Relaxed structures from a DFT study of Zn on Hf's site near the interface of amorphous HfO2 on amorphous In3GaZn2O8

They can include metastable forms and reference structures, such as a clean host or a free molecule. Learned potentials proposed many of the starting structures, and made any amorphous part.

A periodic cell (Ga20Hf79In60O320Zn41, charge -1, net moment 1 μB), relaxed in HSE06:
520
Lattice="11 11 0 -11 11 0 0 0 26.6804" pbc="T T T"
O 8.019 12.385 0.008
In 1.738 9.273 0.288
O 4.335 16.837 0.326
In 1.702 20.265 0.251
O 4.376 5.817 0.353
O -5.959 11.068 0.536
Ga 0.856 4.109 0.729
O -7.531 8.329 0.711
O 4.991 11.231 0.695
O 3.503 8.333 0.757
Ga 0.819 15.101 0.75
O -0.487 5.404 0.933
O -0.511 16.422 0.907
In -1.258 1.874 1.028
In -1.361 12.846 0.955
O 0.447 7.783 1.123
Zn -5.923 12.923 1.1
O 0.379 18.822 1.115
Zn 4.784 13.096 1.176
O -3.936 5.33 1.377
Zn -4.082 7.404 1.401
O -3.957 16.294 1.426
Zn 6.867 7.334 1.458
O -3.566 9.697 1.467
Zn 7.015 11.661 1.506
O -2.126 7.376 1.59
O -2.177 18.396 1.573
O 7.223 9.675 1.666
In -1.409 20.426 1.721
In -1.399 9.416 1.802
O 0.632 2.618 1.904
In -6.139 9.544 1.947
O 0.664 10.211 1.909
In -9.062 11.959 1.903
O 0.569 13.622 1.919
O 0.697 21.26 1.886
O 1.955 5.088 1.956
In 4.877 9.572 2.011
In 1.835 11.948 1.997
O 1.921 16.105 1.959
In 3.655 6.56 2.126
In 3.647 17.581 2.097
Zn -3.788 11.438 2.297
In -2.101 5.261 2.356
Ga 0.728 6.46 2.411
O 9.127 11.366 2.403
O -7.429 13.177 2.435
Zn 5.94 15.212 2.413
In -2.1 16.29 2.357
Ga 0.713 17.497 2.392
O -1.771 11.438 2.491
O 3.427 13.208 2.549
O -4.556 13.303 2.518
O 6.347 13.352 2.464
Zn -5.07 15.151 2.455
O -5.612 7.652 2.746
O -1.834 3.196 2.813
O 5.359 7.632 2.808
O -1.841 14.231 2.784
O -7.886 10.427 2.919
O 3.062 10.427 2.949
Zn 3.012 3.839 3.268
O 2.101 7.353 3.303
Zn 2.984 14.915 3.314
O 2.1 18.398 3.255
O 4.592 16.088 3.426
O 4.596 5.045 3.455
O -5.236 10.726 3.55
O 5.708 10.751 3.598
O -0.512 5.968 3.665
In 1.507 9.245 3.71
O -0.518 17.003 3.652
In 1.504 20.291 3.675
Zn -6.797 11.861 3.848
O -0.762 20.111 3.845
O -0.769 9.109 3.899
Zn 4.172 11.86 3.882
Zn 7.643 13.286 3.886
In -0.022 3.369 4.029
Zn -3.241 13.456 3.979
In -0.016 14.369 4.01
O -3.12 5.642 4.23
O -3.117 16.643 4.243
O 0.608 1.292 4.294
O 0.636 12.295 4.312
In -1.084 11.129 4.529
In 9.889 11.122 4.455
In -1.799 18.423 4.649
In -5.257 6.599 4.661
In 5.738 6.602 4.685
In -1.794 7.39 4.663
O 1.833 4.003 4.753
O 1.803 15.044 4.79
O -3.75 8.108 4.888
O 7.252 8.111 4.906
O -3.014 11.692 4.953
O 7.999 11.674 4.968
In -4.395 9.952 5.324
In 6.593 9.967 5.294
O -7.579 12.318 5.498
O 3.427 12.332 5.546
O 7.038 14.081 5.641
O -1.216 14.685 5.649
O -1.203 3.703 5.669
O 3.799 6.906 5.697
O -9.188 9.328 5.729
O -3.948 14.108 5.69
O 3.798 17.924 5.668
Ga -2.929 4.629 5.825
O 1.809 9.298 5.761
Ga -2.923 15.67 5.855
In 2.575 5.26 6.224
In -9.524 12.084 6.239
O -4.712 5.503 6.333
O -6.293 9.723 6.312
In 1.495 12.104 6.268
In 2.579 16.287 6.25
O 4.705 9.704 6.353
O -4.7 16.52 6.358
O -1.125 7.9 6.549
Ga -7.687 8.489 6.5
Ga 3.319 8.471 6.531
O -0.383 11.018 6.534
O 10.597 11.014 6.503
O -1.114 18.896 6.539
Zn 5.488 14.587 6.85
Ga -6.782 11.417 6.904
Ga 4.228 11.399 6.932
In 7.6 12.431 6.937
Zn -5.51 14.606 6.873
Zn 0.278 9.153 6.983
In -3.404 12.433 6.959
Zn 0.273 20.168 6.957
O -3.593 10.368 7.209
O 7.389 10.368 7.202
O -5.465 12.576 7.392
O 5.54 12.576 7.403
O 3.814 4.258 7.495
O -2.238 5.292 7.452
O 0.997 5.495 7.494
O 3.822 15.262 7.491
O -2.209 16.297 7.465
O 0.997 16.501 7.511
In -0.452 3.959 7.673
In -0.446 14.96 7.671
O 0.818 2.225 7.909
Ga -1.871 7.016 7.935
O -8.296 11.274 7.909
O 2.704 11.276 7.934
O 0.82 13.234 7.929
Ga -1.869 18.033 7.934
O -1.953 2.299 8.073
O -1.943 13.301 8.074
Zn -4.627 6.025 8.159
Zn -4.647 17.05 8.177
O 2.792 19.105 8.229
O 2.792 8.097 8.261
In -0.724 11.566 8.575
In 10.271 11.563 8.552
O -3.48 7.542 8.735
O 7.523 7.547 8.739
O -4.683 15.077 8.811
O 6.319 15.069 8.806
O 0.449 20.753 8.85
O 0.447 9.751 8.869
Zn 1.455 6.708 8.982
Zn 1.456 17.719 8.989
In -3.99 9.642 9.085
In 7.004 9.653 9.076
O -0.614 7.001 9.287
Zn -8.887 12.909 9.342
O -0.615 18.01 9.288
Zn -5.596 12.31 9.407
Zn 5.406 12.319 9.413
Zn 2.115 12.911 9.361
In 4.29 4.455 9.54
In -8.41 9.767 9.52
In 2.593 9.771 9.535
In 4.295 15.457 9.533
O -5.999 10.38 9.575
O 4.991 10.388 9.581
O -1.99 10.03 9.739
O 9.012 10.028 9.729
O 7.268 12.247 9.742
O -3.73 12.257 9.728
In -2.999 3.341 9.751
O -0.985 4.219 9.789
O -5.741 6.406 9.824
O 5.255 6.409 9.831
In -2.996 14.353 9.752
O -0.982 15.22 9.795
O -7.034 13.444 9.878
O 3.967 13.45 9.89
O 2.647 5.642 10.247
O 2.652 16.644 10.247
Ga -0.523 19.791 10.248
Ga -0.522 8.784 10.259
O -0.594 1.181 10.509
O -0.598 12.182 10.526
O 1.301 8.019 10.71
O -8.698 11.428 10.734
O 1.309 19.029 10.693
Ga -1.218 5.885 10.777
O 2.298 11.43 10.752
Ga -1.216 16.89 10.775
In -4.009 7.035 10.978
In 6.992 7.045 10.984
In 3.765 7.164 11.136
O 6.623 9.059 11.149
In 3.775 18.161 11.136
O 1.635 2.946 11.173
O -3.007 5.249 11.167
O -4.376 9.051 11.155
In 8.508 11.563 11.248
O 1.632 13.948 11.184
O -3.006 16.255 11.164
O -1.855 7.645 11.325
In -2.504 11.572 11.25
O -1.855 18.648 11.325
O -7.443 9.127 11.536
O 3.555 9.129 11.543
Ga -5.853 10.115 11.538
Ga 5.145 10.118 11.538
In -0.402 3.009 11.575
In -0.404 14.012 11.586
O -2.495 2.689 11.771
Zn -10.259 11.369 11.833
Zn 0.737 11.367 11.85
O -2.498 13.694 11.772
In -7.45 12.904 11.911
In 3.548 12.906 11.924
O 4.035 4.051 12.104
In 2.021 4.763 12.098
O -0.217 9.67 12.085
O 4.032 15.051 12.116
In 2.023 15.766 12.099
O -0.212 20.672 12.072
O -0.139 5.213 12.16
O -5.588 11.869 12.219
O 5.408 11.871 12.228
O -0.134 16.221 12.161
O -5.598 6.733 12.547
O 5.398 6.734 12.545
In 1.31 8.307 12.78
In 1.318 19.314 12.768
Zn -2.965 4.192 12.908
Zn -2.961 15.203 12.906
O -2.953 10.686 13.026
O 8.051 10.682 13.024
In -1.89 8.782 13.082
In -1.885 19.784 13.08
O -0.172 1.5 13.152
O 2.59 6.575 13.156
O -0.177 12.5 13.163
O 2.589 17.582 13.152
Ga 4.964 5.08 13.271
Ga 4.965 16.081 13.276
O -8.377 12.002 13.559
O 2.619 12 13.569
O -5.797 9.847 13.669
O 5.203 9.845 13.672
O -4.614 15.084 13.798
O 6.383 15.085 13.809
O -0.302 18.484 13.849
O 1.23 3.917 13.939
O -0.31 7.472 13.852
O 1.228 14.919 13.947
Zn -5.132 8.039 13.98
Zn 5.868 8.037 13.978
O -3.273 7.739 14.11
O 7.728 7.729 14.094
Hf -4.638 11.405 14.215
Hf 6.356 11.41 14.21
Zn -7.625 10.366 14.33
Zn 3.372 10.36 14.332
O -1.81 4.58 14.416
Hf -0.035 5.561 14.363
O -1.8 15.587 14.41
Hf -0.024 16.574 14.362
O -8.761 8.767 14.627
O 2.237 8.759 14.633
Hf 1.199 2.021 14.681
Zn -1.202 11.714 14.711
Zn 9.796 11.731 14.698
Hf 1.194 13.021 14.688
O 4.318 5.292 15.008
O 4.315 16.303 15.009
O -5.783 12.921 15.101
O 5.215 12.922 15.106
Hf 3.125 6.99 15.336
Hf 3.133 18.006 15.336
O -10.502 10.949 15.392
O 0.505 10.94 15.399
O -2.919 11.437 15.397
O 8.078 11.466 15.381
Zn -2.709 6.718 15.583
Zn -2.701 17.713 15.569
O -0.546 2.443 15.657
O -6.103 7.977 15.677
O 4.891 7.963 15.671
O -0.555 13.425 15.663
O 1.484 5.891 15.802
Hf -5.172 14.891 15.774
Hf 5.819 14.902 15.785
O 1.492 16.908 15.799
O -0.99 5.946 16.244
O -5.136 10.763 16.182
O 5.872 10.762 16.185
O -8.531 13.375 16.228
O 2.471 13.358 16.233
O -0.979 16.948 16.242
O -7.876 10.716 16.288
O 3.135 10.705 16.293
Hf -1.739 3.857 16.441
O -4.055 5.46 16.393
O -3.503 13.804 16.387
O 7.481 13.816 16.393
Hf -1.729 14.861 16.43
O -4.033 16.441 16.381
Hf -9.624 9.74 16.686
Hf 1.386 9.732 16.692
Hf -6.654 12.208 16.852
Hf 4.353 12.204 16.855
O -3.345 7.945 17.073
O 7.65 7.934 17.055
O 2.461 7.817 17.229
Hf -5.176 8.938 17.201
Hf 5.818 8.922 17.194
O 2.471 18.831 17.233
Hf -3.197 11.922 17.324
Hf 7.793 11.921 17.311
O -6.332 14.393 17.343
O 4.652 14.392 17.347
O -0.2 8.289 17.391
O -0.197 19.291 17.382
O 0.145 4.123 17.597
Hf 0.653 6.413 17.627
O 0.173 15.109 17.579
Hf 0.668 17.416 17.628
O -1.511 10.693 17.68
O 9.477 10.696 17.668
Hf 2.026 3.323 17.906
Hf 2.058 14.319 17.909
O -1.74 2.102 18.214
O -2.356 4.675 18.215
O -1.732 13.083 18.247
O -2.333 15.655 18.207
O -5.047 12.277 18.323
O 5.964 12.276 18.336
Hf -3.892 17.015 18.343
Hf -1.95 19.812 18.34
Hf -3.907 6.035 18.357
O -5.678 7.407 18.438
O 5.333 7.394 18.444
Hf -1.945 8.819 18.359
O -6.487 9.908 18.523
O 4.51 9.892 18.528
O -3.766 10.039 18.524
O 7.227 10.018 18.497
O -9.711 10.681 18.477
O 1.311 10.678 18.485
O 2.186 5.191 18.704
O -7.631 12.896 18.681
O 3.387 12.881 18.69
O 2.213 16.192 18.698
O 0.909 2.147 19.119
O 0.926 13.15 19.13
Hf -0.508 0.586 19.221
Hf -0.485 11.572 19.237
O -4.99 15.799 19.323
O 5.972 15.828 19.314
Hf -0.944 3.702 19.436
Hf -7.341 8.171 19.427
Hf 3.669 8.158 19.45
Hf -0.905 14.675 19.422
O -0.289 5.913 19.504
O -2.644 7.208 19.509
Hf -5.754 14 19.451
Hf 5.269 14.007 19.469
O -0.265 16.876 19.489
O -2.603 18.171 19.464
O 1.565 7.753 19.783
O 1.554 18.739 19.762
O -0.95 9.502 20.008
Hf -5.095 10.723 20.031
Hf 5.908 10.695 20.013
O -0.981 20.489 20.005
Hf -8.51 11.714 20.111
Hf 2.528 11.693 20.114
O -4.171 13.425 20.515
O 6.857 13.495 20.531
Hf 1.547 5.796 20.639
O 3.655 6.528 20.643
Hf 1.58 16.793 20.632
O -1.173 1.963 20.666
O -2.276 4.536 20.733
O 4.551 12.038 20.742
O -6.486 12.051 20.728
O -1.132 12.952 20.706
O -2.26 15.482 20.709
O 3.668 17.559 20.658
O 2.756 9.745 20.781
O -8.273 9.754 20.757
O -5.926 9.044 20.902
O 5.089 9.025 20.921
O 0.481 4.014 21.037
O -10.377 11.207 21.003
O 0.666 11.205 21.013
O 0.52 15.006 21.035
Hf -1.669 6.372 21.148
Hf -1.639 17.316 21.111
Hf 0.743 9.094 21.213
O -6.696 14.695 21.154
O 4.326 14.692 21.169
Hf 0.724 20.094 21.196
O 7.383 10.633 21.294
O -3.673 10.64 21.387
O -8.712 12.939 21.739
O 2.344 12.925 21.749
O 0.144 7.02 21.883
O 0.155 17.97 21.87
Hf -3.453 3.493 22.04
Hf -3.489 14.484 21.986
O -2.884 18.582 22.022
Hf 0.266 2.157 22.104
O -2.938 7.633 22.105
Hf 0.358 13.162 22.086
Hf 4.401 5.504 22.245
Hf 4.43 16.498 22.243
O -4.552 5.209 22.421
O -4.576 16.203 22.371
O 2.272 5.662 22.545
O 2.295 16.647 22.541
Hf -7.084 9.165 22.607
Hf 3.949 9.177 22.646
Hf 8.272 9.512 22.573
Hf -2.77 9.541 22.674
Hf 4.217 13.145 22.688
Hf -6.85 13.165 22.656
O -0.753 9.423 22.81
O 1.986 19.575 22.822
O -0.714 20.362 22.802
O 2.002 8.608 22.86
O -2.076 5.418 23.065
O -6.762 11.058 23.122
O -2.108 16.344 23.051
O -1.931 2.629 23.197
O 4.32 11.06 23.175
O -6.2 7.396 23.266
O 4.773 7.374 23.258
O 6.262 13.312 23.261
O -4.79 13.376 23.259
O -2.084 13.614 23.273
O 0.597 0.698 23.723
O 4.051 4.065 23.653
O 0.632 11.692 23.736
O 4.083 15.054 23.653
Hf -3.708 17.582 23.737
O 0.52 3.285 23.812
Hf -3.692 6.598 23.815
Hf 1.396 6.902 23.844
O 0.461 14.257 23.823
Hf 1.356 17.885 23.809
O 7.228 8.612 24.057
O 8.689 10.967 24.08
O -3.708 8.669 24.268
O -2.364 10.928 24.26
Hf -1.217 4.229 24.505
Hf -1.245 15.218 24.537
O -7.777 12.831 24.559
O 3.268 12.822 24.601
Hf -0.462 10.269 24.699
Hf 7.605 12.629 24.699
Hf -3.446 12.723 24.669
Hf -0.513 21.275 24.695
O -7.241 9.233 24.841
O -0.021 5.945 24.921
O 3.836 9.246 24.892
O -4.843 11.215 24.95
O -0.058 16.931 24.901
O 5.785 5.847 25
O -5.222 5.857 25.012
O 2.821 17.341 25.04
O 2.857 6.361 25.075
O 6.238 11.195 25.116
Hf 1.191 1.924 25.246
O -3.01 3.621 25.213
O 0.581 19.521 25.24
O 0.62 8.541 25.258
Hf -6.852 11.142 25.268
Hf 1.217 12.897 25.281
Hf 4.242 11.155 25.351
O -2.582 17.289 25.443
O -2.552 6.328 25.487
O -2.935 14.53 25.471
Hf 3.874 4.392 25.616
Hf -6.489 7.432 25.584
Hf 4.556 7.44 25.637
Hf 3.832 15.406 25.602
Zn 7.289 9.588 25.767
Hf -3.674 9.918 26.071
O -0.146 0.604 26.187
O -0.38 3.174 26.183
O -1.676 9.176 26.227
O -0.131 11.592 26.204
O -0.387 14.136 26.204
O -1.731 20.178 26.217
O 2.202 3.533 26.284
Zn -4.216 4.657 26.267
O 2.171 14.54 26.292
Zn -4.207 15.718 26.285
Hf -0.991 18.15 26.341
Hf -0.939 7.135 26.373
O -5.712 14.232 26.404
O 5.232 14.282 26.447
O -8.612 11.312 26.498
O 2.396 11.319 26.54
O -4.954 8.355 26.565
O -3.033 11.992 26.629
O 6.077 8.332 26.676
